Calculated properties

Within rVV10, trigonal AsP (P-3m1) (under 4 GPa pressure) is found to have a lowest optical phonon frequency at Γ (imaginary shown as negative) of 51.61 1/cm.